{"compound": "the Σ5 (740)/(810)[001] asymmetric tilt grain boundary in fcc Rh", "method": "RPBE", "remark": "not checked against measurements", "separation energy [J m-2]": 3.09}
{"compound": "Σ3 [1-10](111) symmetric tilt grain boundary in fcc Al", "method": "DFT (PBEsol)", "remark": "not checked against measurements", "separation energy [J m-2]": 1.91}
{"compound": "Σ67 (776)[1-10] symmetric tilt grain boundary in bcc Mo", "method": "RPBE", "remark": "not checked against measurements", "separation energy [J m-2]": 3.77}
{"compound": "Σ11 (554)/(-1-18)[1-10] asymmetric tilt grain boundary in bcc Nb", "method": "RPBE", "remark": "not checked against measurements", "separation energy [J m-2]": 3.24}
{"compound": "face-centred cubic Ir(001) / O / face-centred cubic Ir(001) stack with O at 15.2 × 10¹⁴ cm⁻²", "system": "stack order bottom → top, close-packed rows ∥", "method": "DFT (PBEsol)", "remark": "the same calculation in r2SCAN missed its lab check; an idealized interface; the parted faces rebuild; a lower structure may exist", "separation energy per unit area at the weakest plane [J m-2]": 1.61}
{"compound": "Σ27 (115)[1-10] symmetric tilt grain boundary in CsCl-type NiAl", "method": "r2SCAN meta-GGA", "remark": "not checked against measurements", "separation energy [J m-2]": 3.77}
{"compound": "Σ17[001](530) symmetric tilt GB in BCC Ta", "method": "DFT (PBEsol)", "remark": "not checked against measurements", "separation energy [J m-2]": 4.13}
{"compound": "Σ99 (771)[1-10] symmetric tilt grain boundary in diamond-cubic Si", "method": "r2SCAN meta-GGA", "remark": "not checked against measurements; a lower structure may exist; may depend on the cell's size", "separation energy [J m-2]": 2.99}
{"compound": "the Σ75 (7-51)[11-2] symmetric tilt grain boundary in CsCl-type RuAl", "method": "DFT (PBEsol)", "remark": "not checked against measurements; may depend on the cell's size", "separation energy [J m-2]": 3.82}
{"compound": "Σ21 (111) twist grain boundary in fcc Ag", "method": "r2SCAN meta-GGA", "remark": "not checked against measurements", "separation energy [J m-2]": 1.64}
{"compound": "Σ83 (735)[11-2] symmetric tilt grain boundary in bcc W", "method": "RPBE", "remark": "not checked against measurements", "separation energy [J m-2]": 4.34}
{"compound": "the Σ7 (21-30)[0001] symmetric tilt grain boundary in hcp Hf", "method": "RPBE", "remark": "not checked against measurements; the work of separation may be too high; may not be converged; may depend on the cell's size", "separation energy [J m-2]": 2.94}
{"compound": "Σ19 (116)[1-10] symmetric tilt grain boundary in rock-salt TiN", "method": "r2SCAN meta-GGA", "remark": "not checked against measurements", "separation energy [J m-2]": 1.72}
{"compound": "Σ37 (610)[001] symmetric tilt grain boundary in diamond-cubic Ge", "method": "HSE06 hybrid DFT", "remark": "not checked against measurements; may depend on the cell's size", "separation energy [J m-2]": 1.72}
{"compound": "rock-salt TaC Σ17 (223)[1-10] symmetric tilt grain boundary", "method": "DFT (PBEsol)", "remark": "not checked against measurements", "separation energy [J m-2]": 5.30}
{"compound": "(31-44) twin in hexagonal close-packed ruthenium", "method": "DFT (PBEsol)", "remark": "not checked against measurements", "separation energy [J m-2]": 4.93}